First-principles data

Calculations on single Pb atom on free-standing monolayer 1H-WSe2 with a V_WSe3 vacancy complex (one W and three neighbouring Se, cut from the upper face) (adsorbed from above) with r2SCAN+rVV10 yield a Pb Bader charge of 0.61 e, a Pb magnetic moment (Hirshfeld) of 0.00 μB, a total magnetic moment of 0.0 μB and a distance of closest approach between Pb and W atoms of 3.04 angstrom.